Co2NiAl (I-4m2), (100) surface, 3.6 Å film by MACE-MPA-0 (machine-learned potential) → E_surf 2.19 J/m^2
tetragonal TaNbC2 (I4_1/amd, no. 141), (001) surface plane, 11.1 Å slab by OFR2 (remark: doubtful: it includes the strain energy of another functional's geometry) → E_surf 1.66 J/m^2
hexagonal TaFeB4 (P6/mmm, no. 191), (11-20) surface plane, 7.7 Å slab by HSE06 hybrid DFT (remark: doubtful: it includes the strain energy of another functional's geometry) → E_surf 2.14 J/m^2
Ba3SnN (P63/mmc), (11-20) surface, 11.3 Å film by vdW-DF3-opt2 (remark: doubtful: it includes the strain energy of another functional's geometry) → E_surf 0.55 J/m^2
trigonal Sr2CN2F2 (P-3m1, no. 164), (11-20) surface plane, 4.0 Å slab by r2SCAN+D4 → E_surf 0.59 J/m^2
wurtzite CdTe (P6_3mc, no. 186), (10-10) surface plane, 4.0 Å slab by DFT-LDA (remark: doubtful: it includes the strain energy of another functional's geometry) → E_surf 0.28 J/m^2
tetragonal BaNiSi (P4/nmm, no. 129), (100) surface plane, 8.0 Å slab by DFT (PBEsol) → E_surf 0.83 J/m^2
hexagonal BaZnGa (P6_3/mmc, no. 194), (11-20) surface plane, 10.9 Å slab by TM (remark: doubtful: it includes the strain energy of another functional's geometry) → E_surf 0.81 J/m^2
tetragonal MgHf2Zr (P4mm, no. 99), (110) surface plane, 8.8 Å slab by PET-OMAD-S (machine-learned potential) → E_surf 1.47 J/m^2
orthorhombic Hf3P (Cmcm, no. 63), (010) surface plane, 15.4 Å slab by SOGGA (remark: doubtful: it includes the strain energy of another functional's geometry) → E_surf 2.17 J/m^2
tetragonal BaY2O2 (I4/mmm, no. 139), (100) surface plane, 7.9 Å slab by DFT-LDA → E_surf 0.98 J/m^2
trigonal Sc3RuPt2 (P-3m1, no. 164), (10-10) surface plane, 7.9 Å slab by DFT (PBEsol) → E_surf 1.77 J/m^2
Pd5Te (Cmmm), (100) surface, 8.1 Å film by r2SCAN+SOC (remark: doubtful: it includes the strain energy of another functional's geometry) → E_surf 1.22 J/m^2
C40 VSi2 (P6_422, no. 181), (11-20) surface plane, 9.8 Å slab by DFT-LDA (remark: doubtful: it includes the strain energy of another functional's geometry) → E_surf 2.60 J/m^2
Pd2TeSe2S (P21), (100) surface, 12.2 Å film by rev-vdW-DF2 (remark: doubtful: it includes the strain energy of another functional's geometry) → E_surf 0.65 J/m^2
cubic CdZrF6 (Fm-3m, no. 225), (001) surface plane, 8.4 Å slab by GAM (remark: doubtful: it includes the strain energy of another functional's geometry) → E_surf 0.25 J/m^2
orthorhombic MgZn2Te3 (Cmc2_1, no. 36), (010) surface plane, 11.4 Å slab by DFT (PBEsol) → E_surf 0.34 J/m^2
V4Cr5 (I4/mmm), (110) surface, 6.1 Å film by r2SCAN meta-GGA → E_surf 3.18 J/m^2
monoclinic La2Co2Ge2N (C2/m, no. 12), (010) surface plane, 7.9 Å slab by DFT (PBEsol) → E_surf 1.56 J/m^2
Sc2ZnGa (Fm-3m), (110) surface, 7.0 Å film by r2SCAN meta-GGA → E_surf 1.39 J/m^2
tetragonal MoCo3Al2 (P4/mmm, no. 123), (110) surface plane, 3.9 Å slab by PBEsol+SOC → E_surf 2.68 J/m^2
tetragonal SnHg3Se4 (I-42m, no. 121), (100) surface plane, 15.7 Å slab by HSE06 hybrid DFT (remark: doubtful: it includes the strain energy of another functional's geometry) → E_surf 0.24 J/m^2
D023 ZrAl3 (I4/mmm), (100) surface, 4.0 Å film by DFT (PBEsol) → E_surf 1.87 J/m^2
orthorhombic TiTa5W6 (Immm, no. 71), (001) surface plane, 20.3 Å slab by HISS (remark: doubtful: it includes the strain energy of another functional's geometry) → E_surf 3.34 J/m^2
hexagonal Hf4AuGeN2 (P-6m2, no. 187), (11-20) surface plane, 8.0 Å slab by DFT-LDA (remark: doubtful: it includes the strain energy of another functional's geometry) → E_surf 2.33 J/m^2
hexagonal TaWCN (P-6m2, no. 187), (11-20) surface plane, 5.8 Å slab by r2SCAN meta-GGA → E_surf 3.34 J/m^2
tetragonal IrPt8 (I4/mmm, no. 139), (100) surface plane, 8.3 Å slab by r2SCAN meta-GGA → E_surf 2.11 J/m^2
hexagonal TbH3O3 (P63/m), (0001) surface, 8.8 Å film by MACE-MPA-0 (machine-learned potential) → E_surf 0.65 J/m^2
tetragonal Co2Ni (I4_1/amd, no. 141), (001) surface plane, 5.2 Å slab by BEEF-vdW (remark: doubtful: it includes the strain energy of another functional's geometry) → E_surf 2.38 J/m^2
tetragonal Mg4LaIr2 (P4_2/mnm, no. 136), (100) surface plane, 4.2 Å slab by r2SCAN meta-GGA → E_surf 1.20 J/m^2
tetragonal Cr2Mn3Al (P4/mmm, no. 123), (110) surface plane, 7.9 Å slab by MACE-MPA-0 (machine-learned potential) → E_surf 2.30 J/m^2
rhombohedral Ti2CSb (R-3m, no. 166), (11-20) surface plane, 8.0 Å slab by LDA (VWN) (remark: doubtful: it includes the strain energy of another functional's geometry) → E_surf 2.10 J/m^2